Calculated properties

[DFT (r2SCAN)] intermetallic Ba2YZn6 [P6/mmm]: mean Bader basin volume (Ba) = 27.2 Å³, mean Bader basin volume (Y) = 18.8 Å³, mean Bader basin volume (Zn) = 25.1 Å³
[DFT (r2SCAN)] Bi2ZnPtO6 [P21/c]: electrons per atom (filled shells, Pt 5d) = 7.7, band centre from the valence band top (filled shells, Pt 5d) = -3.86 eV, electrons per atom (filled shells, O 2p) = 5.0, band centre from the valence band top (filled shells, O 2p) = -3.56 eV
[DFT (r2SCAN)] Nb2RuSi2 (niobium ruthenium silicide) [C2/m]: unscreened plasma energy of free electrons = 2.61 eV, least unscreened plasma energy over polarisations = 2.50 eV, lowest plasmon = 21.05 eV, sunlight absorbed by an opaque piece = 43 %, daylight through a 10 nm film = 17 %, width of hyperbolic range = 0.00 eV
[DFT (r2SCAN)] intermetallic V2Co3Ru [Cmmm]: mean Bader charge (V) = 0.98 e, mean Bader charge (Co) = -0.43 e, mean Bader charge (Ru) = -0.67 e
[DFT (r2SCAN)] LuCmV2O8 [I-4m2]: field gradient Vzz (Lu) = 6.28 ×10²¹ V/m², field gradient's asymmetry (Lu) = 0.00, quadrupole coupling size (Lu) = 530 MHz, highest NQR line (Lu) = 114 MHz
[DFT (r2SCAN)] CaCoZn [Cm]: formation energy = -0.05 eV/atom
[DFT (r2SCAN)] Sc4Hf3TiN8 (scandium hafnium titanium nitride) [R-3m]: formation energy = -2.10 eV/atom
[DFT (r2SCAN)] intermetallic Zr2Ti3Ir [R-3m]: magnetic moment = 0.00 μB/atom
[DFT (r2SCAN)] Ba2Pt4ZnSb3 [P-4m2]: theoretical band gap = 0.00 eV
[DFT (r2SCAN)] intermetallic Sc3Co7Ni2 [R-3m]: volume = 13.2 Å³/atom
[DFT (r2SCAN)] Ra2EuB2O6 [C2/m]: field gradient Vzz (B) = 2.62 ×10²¹ V/m², field gradient's asymmetry (B) = 0.04, quadrupole coupling size (B) = 2.57 MHz, highest NQR line (B) = 1.29 MHz
[r2SCAN+rVV10] CuScTe2 [P2/m]: wavelength (dip in reflectance) = 550 nm, reflectance (dip in reflectance) = 37 %
[DFT (r2SCAN)] Pm6ReO12 [R-3]: site moments without 4f moments (Re) = 0.46 μB
[DFT (r2SCAN)] Ba2Ni2Sn2N (barium nickel tin nitride) [C2/m]: theoretical band gap = 0.00 eV
[r2SCAN+rVV10] C14H19NO [P21]: volume = 8.3 Å³/atom
[DFT (r2SCAN)] ScNa3As2Se6 [C2/m]: energy above hull = 54 meV/atom, cohesive energy = 3.34 eV/atom, density = 4.43 g/cm³